- CaZnGe (#194), r2SCAN structure: HSE06 + Boltzmann transport with a constant mean free path (remark: the same calculation in r2SCAN missed its lab check; its Fermi surface is small, so slight doping could change this greatly; the mean Hall coefficient's sign depends on the scattering that is assumed) ordinary weak-field Hall coefficient at 295 K (negative if electron-like) (field along a) -240 ×10⁻¹⁰ m³/C, ordinary weak-field Hall coefficient at 295 K (negative if electron-like) (field along c) 363 ×10⁻¹⁰ m³/C, ordinary weak-field Hall coefficient at 295 K (negative if electron-like) (averaged over directions) -39.2 ×10⁻¹⁰ m³/C
- the gas-phase dissociative electron attachment e⁻ + ZrCl2(NMe2) → ZrCl(NMe2) + Cl⁻: ωB97M-V//ωB97X-D3(BJ) (remark: not checked against measurements; a ground state's spin is unsure) thermochemical threshold energy at 0 K 1.90 eV
- bare, unpassivated (0001) surface of the α polymorph of Al2O3, F atom (bonded to Al of the surface; F-surface Al 1.66 Å) of reacted MoF6 (split into F4Mo (on Al and O) and 2 × F (on Al)), coverage 0.73 per nm²: r2SCAN+rVV10 (remark: other products may be lower) height above the adsorbate-free surface's top heavy atom 2.2 Å
- an O vacancy holding two H in amorphous In-Ga-Zn oxide (In:Ga:Zn = 4:1:1), mean over sites: HSE06 + transition-state theory with r2SCAN prefactors (remark: a learned potential made the glass; not checked against measurements; in r2SCAN it would probably ionise first at some sites) log10 of the lowest-barrier hop's rate per second (charge 0, H moves among the metals, at 100 °C) 0.9, log10 of the lowest-barrier hop's rate per second (charge 0, H moves among the metals, at 250 °C) 4.3, log10 of the lowest-barrier hop's rate per second (charge 0, H moves among the metals, at 400 °C) 6.2
- H-covered Si(001)-2×1, strained by +1.5% in its plane, reaction H* + H* → H2(g) (recombinative desorption) with one atom from each of two neighbouring top atoms that aren't dimerised (SiH-H and SiH-H), 2.44 nm² cell: transition-state theory on rev-vdW-DF2//r2SCAN+rVV10 (remark: r2SCAN+rVV10 missed its lab check on barriers; a lower path may exist) log10 of the rate constant of crossing the barrier in s⁻¹ (400 °C) -4.0, log10 of the rate constant of crossing the barrier in s⁻¹ (600 °C) 0.5, log10 of the rate constant of crossing the barrier in s⁻¹ (800 °C) 3.3, log10 of the rate constant of crossing the barrier in s⁻¹ (1000 °C) 5.3
- amorphous In-Ga-Zn oxide (In:Ga:Zn = 5:1:3), O atom (bonded to 2 In and 2 Zn; 3.79 Å from the defect) at an O vacancy (charge +2; the missing O was bonded to 1 Ga and 2 Zn; nearest metals Zn at 2.4 Å, Ga at 2.5 Å, Zn at 2.7 Å, Zn at 3.0 Å and Zn at 3.4 Å): r²SCAN (remark: such values missed their lab check; a learned potential made the glass; includes a lasting rearrangement of the glass; the sign means little, as η is near 1) quadrupole coupling C_Q of ¹⁷O -1.04 MHz, field-gradient asymmetry η 0.94
- Na and Al co-doped wurtzite ZnO (8.33% and 8.33% of cation sites, respectively), stress-free, one quasi-random Zn40Na4Al4O48 cell, single domain: DFT-LDA (remark: not checked against measurements) elastic constant C11 203 GPa, elastic constant C12 124 GPa, elastic constant C13 110 GPa, elastic constant C33 200 GPa, elastic constant C44 37 GPa
- the reaction AlH(N(CH3)2)2* → AlH(N(CH3)2)* + N(CH3)2* on Al-terminated θ-CuAl2(001): optB88-vdW//rev-vdW-DF2 (remark: this method puts whole depositions too far uphill) reaction energy (each species adsorbed separately) 0.25 eV
- a free-standing (100) film of 6 cation layers cut from rutile (P42/mnm) TiO2, 2×2 cell, with 1 NH3 taken up on each face per 54 Å² cell: r2SCAN+rVV10 (remark: the same calculation in HSE06 missed its lab check; sensitive to the arrangement of H; the k-mesh can miss a band edge) ionisation energy (from the bulk band edge, mean of both faces) 6.47 eV
- gaseous CoCl(CO)3⁻, doublet, anion of: tricarbonylchlorocobalt: ωB97X-D3(BJ) zero-point energy 0.656 eV, lowest harmonic wavenumber 47 cm-1, highest harmonic wavenumber 2108 cm-1
- orthorhombic-phase Hf0.5Zr0.5O2 with TiN(111) top and bottom electrodes, Ti atom (bonded to 3 O at 2.00 to 2.22 Å and 3 N at 2.06 to 2.07 Å; in the electrode's outer plane that the polarization points towards) in a stack: LAK ΔSCF on r2SCAN geometries (remark: atoms' shifts narrowly missed their lab check; one small model of the interface; the stack's own moments are left out) core-level Ti 2p3/2 binding energy (from the Fermi level, calibrated to one measured line) 454.90 eV, core-level Ti 2p binding-energy shift (relative to the mean line inside the electrode) -0.08 eV
- β-gallium oxide (#12), pair made of a nitrogen dopant on an oxygen site and a nitrogen dopant on an oxygen site (N_O–N_O), charge +1, spin 1/2, on the O site with 3 Ga at a mean 1.87 Å and the O site with 3 Ga at a mean 1.87 Å, about C2h symmetry, nucleus: Ga with 3 O at 1.82 to 1.87 Å and 1 N at 1.97 Å, 1.97 Å from the atom with the most spin, mean of 4 alike: DD-PBE0 on HSE06 geometries (remark: this charge is never the stable one) quadrupole coupling eQVzz/h of ⁶⁹Ga 26.3 MHz, net spin on the atom (in its Voronoi cell) 0.009 electrons
- pentatungsten trisilicide (W5Si3) (#140), complex of one W atom on an Si site and one Si vacancy: r2SCAN + transition-state theory with r2SCAN vibrations (remark: this method missed its lab check on diffusion in compounds; a lower path may exist) log10 of the defect's own diffusion coefficient in cm²/s at 300 °C (along c) -33.3
- wurtzite GaN in which Ca replaces 12.5% of the cations and 4.17% of the N sites are left vacant for charge compensation, stress-free, one quasi-random Ga42Ca6N46 cell: r²SCAN (remark: not checked against measurements; the gap is narrow, which makes responses unsure) static permittivity perpendicular to c (at fixed strain) 11.16, static permittivity along c (at fixed strain) 13.55
- a-In-Ga-O (cation ratio In:Ga = 2:1), O atom (bonded to 3 In; 3.95 Å from the defect) at interstitial H (charge -1; as H on metal; nearest metals Ga at 1.5 Å, Ga at 2.6 Å, Ga at 2.9 Å, In at 2.9 Å and In at 3.3 Å): r²SCAN (remark: such values missed their lab check; a learned potential made the glass; usually not the lowest form at this charge; includes a lasting rearrangement of the glass) quadrupole coupling C_Q of ¹⁷O 5.06 MHz, field-gradient asymmetry η 0.88
- amorphous InGaZnO4 quenched at 270 K/ps, In atom (bonded to 5 O; 3.18 Å from the defect) at an O vacancy holding two H (charge 0; as two H on metals; the missing O was bonded to 2 In and 1 Ga; nearest metals Ga at 1.8 Å, In at 2.3 Å, Zn at 2.8 Å, In at 2.9 Å and Zn at 3.5 Å): LAK on r2SCAN geometries (remark: such values missed their lab check, which had only other elements; a learned potential made the glass; includes a lasting rearrangement of the glass) quadrupole coupling C_Q of ¹¹⁵In 160 MHz